Calculated properties

Compound  Symmetry  Case  Theory  Result
orthorhombic platinum silicide  -  -  PBE  electronic density of states near the Fermi level (within about 0.2 eV) 0.232 states/eV per atom
HfSi$_{4}$CGe$_{4}$  R3m, rhombohedral  -  MS2  electronic density of states near the Fermi level (within about 0.2 eV) 0.428 states/eV per atom
ordered NbSe$_{1.5}$Te$_{0.5}$  P3m1, trigonal  (0001)-plane biaxial strain: -2%  PBE+D3(BJ)  electronic density of states near the Fermi level (within about 0.2 eV) 0.870 states/eV per atom; elastic strain energy 10.42 meV/atom; mean biaxial stress (tension positive) -3.854 GPa
InVTe$_{3}$  P3m1, trigonal  (0001)-plane biaxial strain: -1%  PBE+D3(BJ)  electronic density of states near the Fermi level (within about 0.2 eV) 0.641 states/eV per atom; spin polarization around the Fermi energy 93.96 %; largest single-site spin moment (m$_{max}$) 1.951 μB; elastic strain energy 1.585 meV/atom; mean biaxial stress (tension positive) -0.775 GPa
IrCu  R-3m  on the lattice of CoCu  PBEsol  electronic density of states near the Fermi level (within about 0.2 eV) 0.927 states/eV per atom; Fermi velocity averaged over the Fermi surface 4.313 10⁵ m/s
ZrSnSe$_{2}$Te$_{2}$  -  2D form, +1.5% in-plane biaxial strain  PBE  electronic density of states near the Fermi level (within about 0.2 eV) 0.301 states/eV per atom; elastic strain energy 3.876 meV/atom; average in-plane stress σ$_{2D}$ (+ tensile, − compressive) 0.865 N/m
Ni$_{2}$AlAs  Pmc2$_{1}$, orthorhombic  (010)-plane biaxial strain: -2%  PBE  electronic density of states near the Fermi level (within about 0.2 eV) 0.383 states/eV per atom; elastic strain energy 6.199 meV/atom; mean biaxial stress (tension positive) -3.723 GPa
MoRu  P4/mmm, tetragonal  using the MoCu cell parameters  PBE  electronic density of states near the Fermi level (within about 0.2 eV) 1.163 states/eV per atom; Fermi velocity averaged over the Fermi surface 5.783 10⁵ m/s